PBEsol predicts that orthorhombic Ca$_2$CuZn$_4$Si$_3$ (C222, No. 21) has a mean density of states in a window of roughly ±0.4 eV centred on E$_F$ of 0.267 states/eV per atom. r2SCAN gives a neutral vacancy on the strontium sublattice (site 2 of 2) in orthorhombic Sr$_4$TiCoO$_8$ (Cmmm, No. 65) (28-atom cell, chemical potentials of the pure elements) a defect formation energy of 8.6 eV. optB88-vdW gives a neutral vacancy on the gallium sublattice in rhombohedral Sc$_4$AuZnGa$_2$ (R-3m, No. 166) (32-atom cell, chemical potentials of the pure elements) (remark: doubtful: it includes the strain energy of another functional's geometry) a defect formation energy of 1.9 eV. rev-vdW-DF2 gives a neutral palladium-on-hafnium antisite defect in cubic HfPd$_3$ (Pm-3m, No. 221) (simulation box of 32 atoms) (remark: doubtful) a mean density of states in a window of roughly ±0.4 eV centred on E$_F$ of 0.343 states/eV per atom. PBEsol gives the (100) surface of CsPb2F5 (I4/mmm) (4.7 Å film) (remark: doubtful: the cells may differ in a second way, such as a distortion that only some of them made, so their differences needn't come from the stated change) an E$_{surf}$ of 0.1 J/m^2. r2SCAN gives orthorhombic CoCrFeO$_4$ (Imma, No. 74) (remark: not the ground state) a unit-cell parameter a of 5.868 Å, a unit cell dimension b of 5.924 Å and a c lattice constant of 8.421 Å. SG4 gives Au substituting for Ag in Nb6PtAg (Pm-3) (1 in 4) an energy of substitution of -1.2 eV. r2SCAN predicts that a neutral vacancy on the iron sublattice in α-FeSO$_4$ (simulation box of 36 atoms) has an average outward relaxation of the first-neighbor shell around the defect of 0.184 Å and a greatest distance moved by any host atom of 0.224 Å. r2SCAN predicts that a neutral Ce vacancy in CeNiSb2 (P4/nmm) (32-atom cell) has an average outward relaxation of the first-neighbor shell around the defect of 0.005 Å and a greatest distance moved by any host atom of 0.195 Å. Experiment gives SiO2 (α-quartz, P3121) a band gap of 8.9 eV. r2SCAN+rVV10 predicts that monoclinic SiO$_2$ (C2/c, No. 15) has a computed largest energy gap near the Fermi level of 6.625 eV and a computed electronic gap between occupied and empty levels of 6.625 eV. rMS-RPBEl gives a (100)-oriented orthorhombic Rb$_2$GeClBr$_3$ surface (Immm, No. 71) (12.9 Å thick layer) a computed E$_{gap}$ of 1.6 eV. r2SCAN+SOC predicts that a silicon-on-carbon substitution (site 2 of 2) in monoclinic HfNb$_2$Ti$_3$C$_6$ (C2/m, No. 12) (site fraction 1/18) (remark: doubtful: it includes the strain energy of another functional's geometry) has an energy of substitution of 3.4 eV. N12 gives trigonal SrMgAu$_2$Ga$_2$ (P-3m1, No. 164) (remark: doubtful) a mean density of states in a window of roughly ±0.4 eV centred on E$_F$ of 0.407 states/eV per atom. PBEsol predicts that a neutral vacancy on the silicon sublattice (site 2 of 3) in tetragonal Sr$_2$Pt$_3$AuSi$_4$ (P-4m2, No. 115) (40-atom cell, chemical potentials of the pure elements) has a defect formation energy of 1.7 eV. r2SCAN predicts that a sheet of SnS has an ionisation energy of 5.0 eV. r2SCAN predicts that Hf substituting for Ti in Ti2V2GaS8 (Imm2) (1 in 4) has a mean density of states in a window of roughly ±0.4 eV centred on E$_F$ of 0.246 states/eV per atom, a spin polarization ratio near the Fermi energy of 37.58 %, a total spin magnetic moment of the cell of 9.276 μ_B and a maximum spin magnetic moment on a single atom of 1.812 μ_B. optPBE-vdW gives a tin-on-platinum substitution in orthorhombic HfPtSi (Pnma, No. 62) (site fraction 1/8) (remark: doubtful: it includes the strain energy of another functional's geometry) an energy of substitution of 3.9 eV. MACE-MPA-0 (machine-learned potential) gives a (110)-oriented cubic Cr$_2$CoGe surface (F-43m, No. 216) (8.1 Å thick layer) an E$_{surf}$ of 1.8 J/m^2. r2SCAN predicts that a cesium-on-rubidium substitution (site 2 of 2) in monoclinic Rb$_2$Po$_3$ (Cc, No. 9) (site fraction 1/12) has an energy of substitution of -0.1 eV. PBEsol gives a scandium-on-titanium substitution in rhombohedral TiCoPtAl (R3m, No. 160) (site fraction 1/8) (remark: doubtful: the moment doesn't fit the electron count, so bands are partly filled on this k-mesh) a total spin magnetic moment of the cell of 0.663 μ_B and a maximum spin magnetic moment on a single atom of 1.229 μ_B. rev-vdW-DF2 gives Ba substituting for Ca in Ca2Rh3Pt (R-3m) (1 in 8) (remark: doubtful: it includes the strain energy of another functional's geometry) an energy of substitution of 1.0 eV. HSE06 gives cubic Ir$_2$ZnAl (Fm-3m, No. 225) a mean density of states in a window of roughly ±0.2 eV centred on E$_F$ of 0.188 states/eV per atom and an avg. Fermi velocity v$_F$ of 12.61 10⁵ m/s. r2SCAN gives a (010)-oriented orthorhombic YRh$_2$Bi$_2$ surface (Pmmn, No. 59) (7.1 Å thick layer) an average distance from each atom to its closest neighbor of 2.804 Å, a distance between the top and bottom atomic planes of the slab of 5.004 Å and a shortest interatomic distance of 2.666 Å. r2SCAN predicts that orthorhombic V$_3$RhPt$_4$ (Amm2, No. 38) has a calculated density of 15.20 g/cm^3, an average distance from each atom to its closest neighbor of 2.670 Å, a unit-cell parameter a of 4.384 Å, a unit cell dimension b of 5.408 Å, a c lattice constant of 9.546 Å and a mean interatomic distance between rhodium and its 12 nearest neighbouring atoms of 2.710 Å. LDA gives monoclinic Pb$_2$As$_3$O$_6$Br (P2$_1$/m, No. 11) a computed largest energy gap near the Fermi level of 3.198 eV and a computed electronic gap between occupied and empty levels of 3.198 eV. HSE06 gives a (11-20)-oriented hexagonal RuIr surface (P-6m2, No. 187) (5.4 Å thick layer) a mean density of states in a window of roughly ±0.2 eV centred on E$_F$ of 0.835 states/eV per atom. PBEsol+D3 predicts that cubic Cu$_2$Sn$_3$Pb (Pn-3m, No. 224) (remark: doubtful: it includes the strain energy of another functional's geometry) has a formation enthalpy of 0.1 eV atom⁻¹. HSE06 predicts that a chlorine-on-sulfur substitution (site 3 of 3) in hexagonal MgLa$_3$AlS$_7$ (P6$_3$, No. 173) (site fraction 1/14) has a computed largest energy gap near the Fermi level of 3.085 eV and a computed electronic gap between occupied and empty levels of 0.000 eV. MACE-MPA-0 (machine-learned potential) gives a (110)-oriented cubic TiRuFeAl surface (F-43m, No. 216) (6.3 Å thick layer) an E$_{surf}$ of 2.2 J/m^2. MACE-MPA-0 (machine-learned potential) gives a (0001)-oriented rhombohedral LaLuO$_3$ surface (R-3, No. 148) (10.2 Å thick layer) an E$_{surf}$ of 1.0 J/m^2. HSE06 predicts that a (110)-oriented tetragonal InGaAsSb surface (P4mm, No. 99) (10.8 Å thick layer) has a computed E$_{gap}$ of 0.0 eV. r2SCAN predicts that an arsenic-on-mercury substitution in orthorhombic Cd$_2$HgSe$_3$ (Imm2, No. 44) (site fraction 1/5) has a unit-cell parameter a of 4.384 Å, a unit cell dimension b of 13.11 Å, a c lattice constant of 6.112 Å, an average distance from the dopant site to its 4 nearest neighbors of 2.697 Å and a relative change in volume per atom of 0.677 %.